| compound | case | method | interatomic distance d_P–Si from the defect P, averaged over 3 adjacent Si atoms [Å] |
|---|---|---|---|
| 4H-silicon carbide | P_C–Sc_Si center, 4H polytype, +1 charge state, Cs symmetry close to C_3v | PBEsol at r2SCAN's lattice | 2.153 |